## hexagonal GaN (P6_3mc, No. 186), decohesion at a (10-10) layer of interstitial hydrogen atoms, hexagonal wurtzite, hydrogen sheet concentration 12.09 atoms per nm² or 2 for every primitive 2D cell, uncharged cell, split between atomic planes spaced 1.84 Å, each surface exposing both Ga and N
r2SCAN results
remark: the guests' form in the crystal is probably only metastable; on a k-mesh that may miss the band edges
computed band gap at large rigid separation: 0.00 eV